First-principles data

gas-phase oxygen transfer CoCp(CO) + N2O → CoOCp(CO) + N2 by ωB97X-D3(BJ) => Hirshfeld charge of Co in the first reactant 0.15 e, bond distance d(N–O) (reactant 2, reacting bond) 1.18 Å, second-reactant Mayer bond order for the N–O bond that undergoes reaction 1.74, q$_{Hirshfeld}$(N) at the reaction site in reactant 2 0.22 e
amorphous Al$_2$O$_3$ with 7.2 OH groups/nm², surface Al atom (bonded to 4 O, and to N of the adsorbate; 1.7 Å below the adsorbate-free surface's top heavy atom) beside intact adsorbed SiMe2(NMe2)2, surface coverage 0.90 nm⁻² by PBEsol ΔSCF on r²SCAN+rVV10 geometries (remark: its lab check passed, but had no case like this; one small patch, and a learned potential made the glass; the surface is metastable, as it has a lower form; its calibration, in a metal, may not carry over) => binding energy E$_b$ of the aluminum 2p3/2 level with respect to the vacuum level of the surface without adsorbates (calibrated to one measured line) 79.65 eV
polar orthorhombic HfO$_2$ (space group 29) with a cation-site Ti fraction of 12.5%, zero stress, single Hf$_{28}$Ti$_4$O$_{64}$ SQS, single domain, axis 1 ∥ long axis, axis 3 ∥ P (fluorite reference) by HSE06 (remark: not checked against measurements; functionals disagree widely) => e33 piezoelectric coefficient -2.56 C/m²
YPd2Ga (Pnma), r2SCAN structure, axes c < b < a by LAK + Boltzmann transport with a constant mean free path (remark: not checked against measurements) => orbital MR (B ⊥ I, Bλ = 100 T nm, three-axis average) 2.7 %, orbital MR (B ⊥ I, Bλ = 1000 T nm, three-axis average) 61 %, longitudinal orbital MR (three-axis average, field × mean free path = 100 T nm) 1.5 %, longitudinal orbital MR (three-axis average, field × mean free path = 1000 T nm) 27 %